Cu interstitial in a-WO3, total charge +2, EF halfway between the band edges, sample mean over cells with the metal at each cell's lowest-energy site | PBEsol on r²SCAN geometries (remark: not checked against measurements; a learned potential made the glass; the glass settled further in some cells) | solution energy (against bulk Cu) -1.20 eV | solution energy (against a free Cu atom) -5.28 eV
polar orthorhombic (Pca21) Hf0.5Zr0.5O2 with Si on 6.25% of the cation sites, film orientation (111), biaxial strain -2%, alloy model: one Hf15Zr15Si2O64 SQS, domain state: single, tensor axes: 1 = long axis, 3 = P direction from the fluorite reference | r2SCAN (remark: not checked against measurements) | elastic constant C11 301 GPa | elastic constant C22 396 GPa | elastic constant C33 388 GPa | elastic constant C23 146 GPa | elastic constant C13 95 GPa | elastic constant C12 135 GPa
4H-silicon carbide (P63mc, #186), silicon vacancy defect (Vac_Si), 4H polytype, charge -2, spin 1, on the quasi-cubic site of Si, about Cs symmetry, nucleus: Si with 4 C at 1.82 to 1.91 Å, 3.68 Å from the atom with the most spin, mean of 4 alike | r²SCAN on HSE06 geometries (remark: not fully relaxed) | net spin on the atom (in its Voronoi cell) 0.004 electrons
reaction O2* → 2 O* on N-terminated ε-TaN(10-11) | harmonic transition-state theory on rev-vdW-DF2 (remark: this method missed its lab check on barriers; probably too high; it probably has a faster way to split; no saddle, as the path falls straight to the products; a reactant or product has no intact minimum) | log10 of the backward rate constant in s⁻¹ (300 °C, per site at unit coverages) -25.7